triclinic SbAs3N4O4 (space group P1, no. 1)
functional: mBJ
m_e*: 0.80 mₑ

SiC3N4 (space group Pm)
functional: PBEsol
m_e*: 0.75 mₑ

monoclinic Al3GaTeSeS2 (space group Pm, no. 6)
functional: HSE06
m_e*: 0.57 mₑ

tetragonal barium thioaluminate (BaAl2S4) (space group P4/nbm, no. 125)
functional: HISS+SOC
remark: doubtful
m_e*: 0.57 mₑ

rhombohedral magnesium hafnate (MgHfO3) (space group R-3, no. 148)
functional: WC
m_e*: 1.88 mₑ

tetragonal Mg2CdZn2Te5 (space group I-4m2, no. 119)
functional: PBEsol
m_e*: 0.11 mₑ

monoclinic PbGeI4 (space group C2/m, no. 12), 2D form, 4 ML
functional: r²SCAN+rVV10
remark: doubtful: the result may have an error that comes from the set-up or the analysis
m_e*: 0.26 mₑ

orthorhombic In3GaAl2P6 (space group C222, no. 21)
functional: PBEsol
m_e*: 0.14 mₑ

monoclinic Ti2SeS5 (space group Pm, no. 6)
functional: rev-vdW-DF2
remark: doubtful: the gap is so narrow that the bands may be inverted
m_e*: 0.77 mₑ

rhombohedral HfSeHBr (space group R3m, no. 160), 2D form, 1L nanosheet
functional: BEEF-vdW
m_e*: 1.18 mₑ

Rb4K4Ag4As3P (space group Cm)
functional: r2SCAN
m_e*: 0.45 mₑ

orthorhombic Zn2GaNO2 (space group Cmc2_1, no. 36)
functional: r²SCAN+D4
m_e*: 0.19 mₑ

cubic MgCd3Se4 (space group P-43m, no. 215)
functional: SCAN
m_e*: 0.13 mₑ

VPO5 (space group P4/nmm), sheet, 2 layers
functional: r²SCAN+D3(BJ)
m_e*: 2.20 mₑ

triclinic ScSe2 (space group P-1, no. 2), 2D form, 1L nanosheet
functional: HISS+SOC
m_e*: 0.82 mₑ

trigonal BaCa2Br6 (space group P-31m, no. 162)
functional: vdW-DF2
m_e*: 0.34 mₑ

trigonal tin dioxide (SnO2) (space group P-3m1, no. 164)
functional: optB88-vdW
m_e*: 0.24 mₑ
experiment: SnO2 (P42/mnm): electron mass 0.3 m_e (density-of-states)

Bi5SbS9 (space group Cm)
functional: rev-vdW-DF2
m_e*: 0.20 mₑ

monoclinic Mo3Se2S2Te2 (space group Cm, no. 8)
functional: r²SCAN+rVV10
remark: doubtful
m_e*: 0.66 mₑ

orthorhombic CaPdO3 (space group Cmcm, no. 63)
functional: SG4
m_e*: 0.97 mₑ

orthorhombic Be2In4SiGeN8 (space group Amm2, no. 38)
functional: r2SCAN
m_e*: 0.18 mₑ

Tl2ZrBr6 (space group R-3)
functional: mTASK
m_e*: 1.91 mₑ

triclinic MnTa2F12 (space group P-1, no. 2)
functional: SOGGA
remark: doubtful
m_e*: 3.07 mₑ

orthorhombic GaAl7Sb8 (space group Pmm2, no. 25)
functional: r2SCAN
m_e*: 0.14 mₑ

monoclinic Ag2Al2S3O (space group C2, no. 5)
functional: PBEsol
m_e*: 0.28 mₑ

tetragonal Cs2SnBr4I2 (space group I4/mmm, no. 139)
functional: HSE06
m_e*: 0.40 mₑ

Sb6S4Se2Te3 (space group Cm)
functional: HSE12s
m_e*: 0.20 mₑ

SiBiTe3 (space group P-31m), sheet, 1 layer
functional: rVV10
m_e*: 0.12 mₑ

trigonal Ba3Se2Po (space group P-3m1, no. 164)
functional: PBEsol
m_e*: 0.38 mₑ

orthorhombic Sr2Zn3O5 (space group Immm, no. 71)
functional: LDA
m_e*: 0.28 mₑ

HfS3 (space group P21/m)
functional: rev-vdW-DF2
m_e*: 0.64 mₑ

tetragonal hafnium germanate (HfGeO4) (space group P4/nbm, no. 125)
functional: PBEsol
remark: doubtful
m_e*: 0.70 mₑ